When cinnabar-type mercury selenide is calculated with r2SCAN+rVV10, the formation energy per atom is -0.25 eV/atom. When HgSe (F-43m) is measured, the formation enthalpy is -0.2244 eV/atom (298 K).